Crystal, Symmetry, System, Functional, Remark, Result
amorphous SiO2 surface with an OH density of 4.1 nm⁻², -, "reaction O-H* + Ir(acac)3 → O-Ir(acac)2* + Hacac (Ir(acac)3 = tris(acetylacetonato)iridium) at a full inhibitor layer of (dimethylamino)trimethylsilane (bound by SiMe3(NMe2) + H* → SiC3H9* + C2H7N; 2.8 per nm²), less one molecule per cell,, 1.45 nm² surface unit cell, gas-phase pressure of 10 Pa", transition-state theory on r²SCAN+rVV10, not checked against measurements; one patch of a glass that a learned potential made; the slab has a lower form; with estimated vibrations, "Ea for desorption of the gaseous product (Arrhenius, 250 °C) 0.95 eV; log10(A_des / s⁻¹) for the gaseous product at 250 °C 17.8; log10 k in s⁻¹ for the product desorption step at 250 °C 8.6"
tetragonal Ca3Hg2, P4/mbm, after r2SCAN structural relaxation, HSE06, -, "product of bulk resistivity and electron mean free path for current along a, with constant mean free path 16.3 ×10⁻¹⁶ Ω m²; c-axis ρ₀λ figure of merit in the constant-mean-free-path approximation 14.4 ×10⁻¹⁶ Ω m²; ρλ (constant λ, from direction-averaged σ) 15.6 ×10⁻¹⁶ Ω m²"
abstraction reaction MoO2I2 + SiCl3 → MoO2I + SiCl3I in the gas phase, -, -, PBE0-D3(BJ)//ωB97X-D3(BJ), the same calculation in ωB97M-V missed its lab check on transition metals' reaction enthalpies, molar reaction enthalpy ΔrH at T = 298 K -14.3 kJ mol⁻¹
amorphous In-Ga-Zn-O (In:Ga:Zn = 1:3:2), -, "O atom (bonded to 2 Ga and 1 Zn; 2.71 Å from the defect) at interstitial H (charge -1; as H on metal; nearest metals Zn at 1.9 Å, In at 1.9 Å, Ga at 2.6 Å, In at 2.8 Å and Zn at 2.8 Å)", r2SCAN, "not checked against measurements; a learned potential made the glass; usually not the lowest form at this charge; includes a lasting rearrangement of the glass; without the cell's charged background, about 0.2 eV higher per unit of positive charge; with the core hole its sign may differ", "initial-state O 1s core-level binding energy shift relative to the O average in the defect-free film -0.23 eV; O 1s binding energy shift without final-state effects, relative to the same atom in the absence of the defect 0.11 eV"